Calculated properties

[HSE06 hybrid DFT] 4H-silicon carbide, complex formed by silicon-site vanadium and a silicon-site vacancy, 4H polytype, charge -2, spin 1/2, on the hexagonal site of Si and the quasi-cubic site of Si, about C1 symmetry, nucleus: Si with 4 C at 1.83 to 1.91 Å, 1.83 Å from the atom with the most spin, the lower in isotropic coupling's size of 2 such (remark: the ground state is unsure; the isotropic part lacks core polarization): smallest-magnitude principal value of the ²⁹Si hyperfine tensor = 27.0 MHz, intermediate-magnitude principal value of the ²⁹Si hyperfine tensor = 27.3 MHz, largest-magnitude principal component of A(²⁹Si) = 28.8 MHz